{"formula": "AgNa2RbF8", "sg": "P-1", "xc": "r²SCAN", "effective mass of holes at an angle of 2° to [110] [m_e]": 42}
{"formula": "Hf2ON2", "sg": "P1", "xc": "r²SCAN", "hole effective mass along [1−10] [m_e]": 1.3, "effective mass of holes along c* [m_e]": 1.5, "effective mass of holes at an angle of 2° to [110] [m_e]": 3.2}
{"formula": "C11H14ClNO3S", "sg": "P-1", "xc": "r²SCAN+rVV10", "effective mass of holes at an angle of 13° to [01−1] [m_e]": 4.0, "m_h at 11° to [100] [m_e]": 26, "effective mass of holes at an angle of 4° to [1−1−1] [m_e]": 40}
{"formula": "Pt2ZnRb2O6", "sg": "C2/m", "xc": "r²SCAN", "hole effective mass along the a axis [m_e]": 3.7, "b-axis hole mass m_h,b [m_e]": 5.8, "effective mass of holes along c* [m_e]": 20}
{"formula": "Fr2NaRh3F12", "sg": "R-3m", "xc": "r²SCAN", "effective mass of holes in the a–b plane [m_e]": 5.9}
{"formula": "BiTl2KBr6", "sg": "R3", "xc": "r²SCAN+rVV10", "effective mass of holes in the a–b plane [m_e]": 2.8, "hole effective mass along the c axis [m_e]": 11}
{"formula": "HgBaSe2", "sg": "Pmc21", "xc": "r²SCAN+rVV10", "hole effective mass along the c axis [m_e]": 0.63, "hole effective mass along the a axis [m_e]": 2.2, "b-axis hole mass m_h,b [m_e]": 3.3}
{"formula": "VSnBa2O6", "sg": "I4/mmm", "xc": "r²SCAN+U", "effective mass of holes in the a–b plane [m_e]": 6.8, "hole effective mass along the c axis [m_e]": 7.4}
{"formula": "VPbKBr6", "sg": "P-31c", "xc": "r²SCAN+U+rVV10", "effective mass of holes in the a–b plane [m_e]": 2.9, "hole effective mass along the c axis [m_e]": 44}
{"formula": "ordered Ba0.25Ca0.75Se", "sg": "P63/mmc", "xc": "r²SCAN+rVV10", "effective mass of holes in the a–b plane [m_e]": 1.1, "hole effective mass along the c axis [m_e]": 0.27}
{"formula": "Ag2RbPSe4", "sg": "I-42m", "xc": "r²SCAN+rVV10", "effective mass of holes in the a–b plane [m_e]": 0.46, "hole effective mass along the c axis [m_e]": 0.60}
{"formula": "Al2CdB28", "sg": "P1", "xc": "r²SCAN", "effective mass of holes at an angle of 19° to [1−10] [m_e]": 0.70, "hole effective mass m_h* at 19° from the (001) normal [m_e]": 1.2, "effective mass of holes at an angle of 4° to [110] [m_e]": 2.8}
{"formula": "Na2SiO2(OH)2·4H2O", "sg": "P-1", "xc": "r²SCAN+rVV10", "effective mass of holes at an angle of 7° to [1−1−1] [m_e]": 17, "effective mass of holes at an angle of 16° to [111] [m_e]": 27}
{"formula": "RhYO3", "sg": "Cmcm", "xc": "r²SCAN", "hole effective mass along the c axis [m_e]": 1.4, "hole effective mass along the a axis [m_e]": 3.0, "b-axis hole mass m_h,b [m_e]": 11}
{"formula": "YbBr3 (ytterbium(III) bromide)", "sg": "R-3", "xc": "r²SCAN+rVV10", "effective mass of holes in the a–b plane [m_e]": 2.1, "hole effective mass along the c axis [m_e]": 4.1}
{"formula": "Li2OHI", "sg": "Pnma", "xc": "r²SCAN", "hole effective mass along the c axis [m_e]": 2.3, "b-axis hole mass m_h,b [m_e]": 3.3, "hole effective mass along the a axis [m_e]": 3.6}